the transition state of the gas-phase ligand exchange CuI + SiH2Cl2 → CuCl + SiH2ClI, singlet path; ωB97X-D3(BJ); interatomic distance R(Cu-I) of the cleaving bond 2.36 angstrom; Cu–I Mayer BO (bond being broken) 1.00; interatomic distance R(Si-Cl) of the cleaving bond 2.80 angstrom; Si–Cl Mayer BO (bond being broken) 0.25; d(Cu–Cl) of the forming bond 2.09 angstrom; Mayer bond index for the forming Cu-Cl bond 0.86
the gas-phase ligand exchange CuI + BH3 → CuH + BH2I; ωB97X-D3(BJ); reacting Cu-I bond length in reactant 1 2.37 angstrom; Mayer bond order of the first reactant's reacting copper–iodine bond 1.04; net charge on the Cu atom in reactant 1 by Hirshfeld partitioning 0.36 e; reacting B-H bond distance in reactant 2 1.20 angstrom; Mayer bond order of the reacting B-H bond in the second reactant 0.98; net atomic charge of B in the second reactant from Hirshfeld analysis 0.18 e